Computed values

rev-vdW-DF2 predicts that Co(CO)<sub>3</sub>(NO)* → Co(CO)<sub>2</sub>(NO)* + CO* on Si-terminated CoSi<sub>2</sub>(111) with 16.1 preadsorbed Si atoms/nm² (supercell area of 1.12 nm²) (remark: this method missed its lab check on clean surfaces' barriers) has a barrier height from the adsorbed reactant to the transition state of 1.12 eV, a reverse reaction barrier with respect to separately adsorbed products of 0.49 eV and an apparent activation energy relative to the gas-phase reactant of 0.34 eV.
r2SCAN+rVV10 predicts that P42/nmc-phase Hf<sub>0.5</sub>Zr<sub>0.5</sub>O<sub>2</sub> whose cation sites are 6.25% Cd and whose O sites are 3.12% vacant, the vacancies compensating the dopant (zero pressure, one Hf<sub>15</sub>Zr<sub>15</sub>Cd<sub>2</sub>O<sub>62</sub> SQS) (remark: the tetragonal cell is distorted, and is tetragonal only on average) has an average QTAIM atomic charge of Cd of 1.36 e, an average QTAIM atomic charge of Hf of 2.73 e, an average QTAIM atomic charge of Zr of 2.69 e and an average QTAIM atomic charge of O of -1.36 e.
PBE0-D3(BJ) on r2SCAN+rVV10 geometries predicts that the reaction Si-O + HF → Si-F + H-O of one molecule with one Si-O bond in Hf<sub>2</sub>Si<sub>2</sub>O<sub>5</sub>N<sub>2</sub> with an amorphous structure (site-averaged over 2 representative bonds) (remark: barely checked against measurements; a learned potential made the glass; probably about 0.2 eV too low, to judge by coupled cluster on molecules; the search is unsure in glasses with a metal; many such bonds gave no path; the molecule may have easier ways to react; at some sites the attacked bond doesn't fully break; at some sites a higher saddle may lie on the way) has a ΔE‡ (relative to the separated gas molecule and glass) of 0.81 eV.
r2SCAN on r2SCAN+rVV10 geometries gives a free-standing (001) slab of polar orthorhombic (Pca21) HfO<sub>2</sub> with 6 cation layers (c as the polar axis, each termination takes up 1 H<sub>2</sub>O per cell of area 26 Å², terminations named for their as-cleaved polarity) (remark: not checked against measurements; the film left that phase as it relaxed, and what it became depends on the search) a slab energy in excess of the bulk crystal and free H<sub>2</sub>O at 0 K, divided by the total area of both surfaces of 0.781 J/m² and a ΔE vs. bulk m-phase (P21/c) and free H<sub>2</sub>O at 0 K of 274.4 meV per cation.
harmonic transition-state theory on r2SCAN+rVV10//rev-vdW-DF2 predicts that the elementary step MoF<sub>5</sub>* → MoF<sub>4</sub>* + F* on the Si termination of tetragonal MoSi<sub>2</sub>(112) at 7.3 nm⁻² H precoverage (supercell area of 1.24 nm²) (remark: the same calculation in rev-vdW-DF2 missed its lab check on clean surfaces' barriers; the surface itself rearranges; the layer rearranges into a higher form than its reference, and a lower one may exist; no saddle, as the path falls straight to the products; may be too fast, as any rise to the separated fragments isn't counted; further bonds break past the saddle) has a log₁₀ of the forward rate constant k<sub>f</sub> (s⁻¹) at 200 °C of 7.7, a log₁₀ of the forward rate constant k<sub>f</sub> (s⁻¹) at 300 °C of 8.5 and a log₁₀ of the forward rate constant k<sub>f</sub> (s⁻¹) at 400 °C of 9.0.
transition-state theory on r2SCAN+rVV10 predicts that the reaction PH3 → PH2* + H* (with the H going to the surface's O) on amorphous Al2O3 with 7.2 OH per nm² (1.11 nm² cell, gas at 10 Pa) (remark: this method missed its lab check on sticking probabilities; includes a surface proton's move; one patch of a glass that a learned potential made; other bonds change too; the product can fall back, so it assumes a further step that takes 1 s; the slab has a lower form) has a log10 of the net rate per site in s⁻¹ at 150 °C, ignoring competing reactions of -14.0, a log10 of the net rate per site in s⁻¹ at 250 °C, ignoring competing reactions of -13.4, a log10 of the net rate per site in s⁻¹ at 350 °C, ignoring competing reactions of -13.0 and a log10 of the net rate per site in s⁻¹ at 450 °C, ignoring competing reactions of -12.6.
PBEsol gives a (110) superlattice composed of the perovskites SrTiO<sub>3</sub> and CaTiO<sub>3</sub> (1/1 cation-plane stacking, stress-free, P42mc, pseudocubic a ≤ b) (remark: not checked against measurements; omits the quantum motion that keeps real SrTiO3 non-polar) an average a-axis polar displacement of titanium atoms of 0.000 Å, an average Ti polar off-centering along b of 0.000 Å and a polar displacement parallel to c averaged over titanium sites of 0.152 Å.
HSE06+rVV10 on r2SCAN+rVV10 geometries predicts that one Ni atom on a free-standing trigonal-prismatic (1H) MoS<sub>2</sub> monolayer missing two adjacent S atoms from its upper face (relaxed adsorption geometry, approach from above, periodic sheet of 79 atoms) has a top filled electronic level, measured from the vacuum level on the side where the atom sits of -6.22 eV and an E<sub>LUMO</sub> − E<sub>vac</sub> (atom side) of -4.69 eV.